| Compound | Symmetry | Case | Method | Result | measured |
|---|---|---|---|---|---|
| KZrTe$_2$ | R3m, #160 | - | r²SCAN | c$_{13}$ 24.41 GPa; c$_{33}$ 67.80 GPa; c$_{44}$ 23.03 GPa; VRH Poisson's ratio 0.260; polycrystalline longitudinal sound velocity 3.600 km s⁻¹; transverse elastic wave velocity in the polycrystal 2.049 km s⁻¹ | - |
| HgIn2S4 | I-4 | - | PBEsol | c$_{13}$ 24.67 GPa; c$_{33}$ 44.27 GPa; c$_{44}$ 23.35 GPa; VRH Poisson's ratio 0.277; polycrystalline longitudinal sound velocity 3.120 km s⁻¹; transverse elastic wave velocity in the polycrystal 1.734 km s⁻¹ | - |
| CaBeAsH | P3m1, #156 | with the lattice vectors of CaBePH | r²SCAN | c$_{13}$ 40.46 GPa; c$_{33}$ 128.3 GPa; c$_{44}$ 66.17 GPa; VRH Poisson's ratio 0.202; polycrystalline longitudinal sound velocity 6.832 km s⁻¹; transverse elastic wave velocity in the polycrystal 4.175 km s⁻¹ | - |
| zinc selenide (ZnSe) | R3m, #160 | - | r²SCAN | c$_{13}$ 36.98 GPa; c$_{33}$ 124.7 GPa; c$_{44}$ 25.15 GPa; VRH Poisson's ratio 0.302; polycrystalline longitudinal sound velocity 4.457 km s⁻¹; transverse elastic wave velocity in the polycrystal 2.374 km s⁻¹ | ZnSe (F-43m): longitudinal speed of sound = 4.37 km/s, transverse speed of sound = 2.46 km/s; ZnSe (sphalerite, F-43m): Poisson's ratio = 0.28 (CVD material) |
| In$_2$SeS | R3m, #160 | - | rev-vdW-DF2 | c$_{13}$ 13.21 GPa; c$_{33}$ 32.64 GPa; c$_{44}$ 9.56 GPa; VRH Poisson's ratio 0.271 | - |
| Rb3K2LiBi2 | R-3m | - | HSE06 | c$_{13}$ 2.33 GPa; c$_{33}$ 27.57 GPa; c$_{44}$ 2.40 GPa; VRH Poisson's ratio 0.300 | - |
| Ni4Ag5Cu | P4/mmm | - | PBEsol | c$_{13}$ 142.8 GPa; c$_{33}$ 179.9 GPa; c$_{44}$ 85.86 GPa; max. atomic spin moment m$_s$ 0.303 μB; VRH Poisson's ratio 0.353; polycrystalline longitudinal sound velocity 4.686 km s⁻¹ | - |
| Al$_4$C$_2$SSe | I$\bar{4}$, #82 | - | r²SCAN | c$_{13}$ 87.90 GPa; c$_{33}$ 172.4 GPa; c$_{44}$ 100.6 GPa; VRH Poisson's ratio 0.244; polycrystalline longitudinal sound velocity 8.149 km s⁻¹; transverse elastic wave velocity in the polycrystal 4.744 km s⁻¹ | - |
| 1T-TaS2 | P-3m1 | - | rev-vdW-DF2 | c$_{13}$ 12.88 GPa; c$_{33}$ 52.33 GPa; c$_{44}$ 18.17 GPa; VRH Poisson's ratio 0.202 | - |
| iridium monosilicide (IrSi) | P6$_3$/mmc, #194 | - | optB88-vdW | c$_{13}$ 140.3 GPa; c$_{33}$ 461.0 GPa; c$_{44}$ 120.2 GPa; VRH Poisson's ratio 0.345; polycrystalline longitudinal sound velocity 5.121 km s⁻¹; transverse elastic wave velocity in the polycrystal 2.490 km s⁻¹ | - |
| LiHg2TlS4 | I-42m | - | SG4 | c$_{13}$ 39.40 GPa; c$_{33}$ 56.56 GPa; c$_{44}$ 21.70 GPa; VRH Poisson's ratio 0.359; polycrystalline longitudinal sound velocity 3.148 km s⁻¹; transverse elastic wave velocity in the polycrystal 1.478 km s⁻¹ | - |
| InGeO3 | P-31m | - | r²SCAN | c$_{13}$ 70.53 GPa; c$_{33}$ 151.9 GPa; c$_{44}$ 34.76 GPa; VRH Poisson's ratio 0.315; polycrystalline longitudinal sound velocity 5.810 km s⁻¹; transverse elastic wave velocity in the polycrystal 3.019 km s⁻¹ | - |